## α-Al2O3 [R-3c, #167], silicon–carbon defect pair (Si_Al–C_O), charge +2, spin 1/2, about C1 symmetry, nucleus: Si with 5 O at 1.78 to 1.92 Å and 1 C at 1.87 Å, part of the defect, 1.87 Å from the atom with the most spin
r2SCAN on HSE06 geometries results
local spin population from Voronoi analysis: -0.004 electrons

## the aqueous equilibrium [Cr(C2H3O2)(H2O)5]²⁺ + C2H3O2⁻ ⇌ [Cr(C2H3O2)2(H2O)4]⁺ + H2O, ligand, in any protonation state: acetate
LC-ωPBE-D3(BJ)/SMD//B3LYP-D4 with no outer waters results
remark: the same calculation in ωB97M-V/SMD missed its lab check; the method's mean absolute error on like measurements is 10.4 log units
log10 of the stability constant at 25 °C: 11.9

## amorphous InGaZnO4 surface with OH at an areal density of 6.9 nm⁻², C atom (in a molecule with no bond to the surface; bonded to H, N and 2 C; one of 2 alike) of intact adsorbed SiH3(NiPr2), coverage 0.86 per nm²
r2SCAN+rVV10 results
remark: one small patch, and a learned potential made the glass; the surface is metastable, as it has a lower form
length of the C–H bond: 1.09 Å
length of the C–N bond: 1.49 Å
C-C bond distance: 1.53 Å
z − z(top heavy atom of the adsorbate-free surface): 0.8 Å

## gas-phase dissociative ionization e⁻ + NbF4(OiPr) → NbF4⁺ + OiPr + 2 e⁻
PBE0-D3(BJ)//ωB97X-D3(BJ) results
remark: not checked against measurements
thermodynamic energy threshold E_thr at 0 K: 12.08 eV

## monoclinic HfO2 [P21/c, #14], tin–carbon defect pair (Sn_Hf–C_O), charge +2, on the O site with 3 Hf at 2.04 to 2.14 Å, atom: Sn with 2 O at 2.02 to 2.13 Å and 1 C at 2.09 Å, part of the defect
HSE06 ΔSCF on r2SCAN geometries results
remark: such values missed their lab check, which had only other elements
Sn 3d binding energy minus that of tin substituting for hafnium in charge state 0: -0.50 eV

## β-Si3N4(0001) with 6.0 NH2 and 6.0 NH per nm², reaction N-SiHCl2* + H → N-SiCl2* + H2 (hydrogen abstraction by a radical; following N-H* + SiHCl3 → N-SiHCl2* + HCl; the grafted Si is bonded to one NH of the surface), 1.50 nm² cell
RPBE//r2SCAN+rVV10 results
remark: not checked against measurements; no saddle was found
overall kinetic barrier (largest E_later − E_earlier over all pairs of states, counting desorption): 0.11 eV

## SiH3Cl adsorbate on delta-Ni2Si(100) indexed with b < a < c, Ni termination, precovered with Si at 13.4 nm⁻², 1.05 nm² cell
rev-vdW-DF2 results
q_Bader(ads): -0.03 e
adsorption-induced work function shift Δφ: -0.28 eV
highest harmonic wavenumber of the adsorbate: 2198 cm⁻¹

## bare In0.5Ga0.5As(110), surface As atom (bonded to 2 Ga and In, and to Mo of the adsorbate; 0.4 Å below the adsorbate-free surface's top heavy atom) beside intact adsorbed MoO2Cl2, coverage 0.69 per nm²
HSE06 ΔSCF on r2SCAN+rVV10 geometries results
remark: its lab check passed, but had no case like this; the alloy is an ordered stand-in
As 3d5/2 relative binding energy (substrate line set to zero): 0.47 eV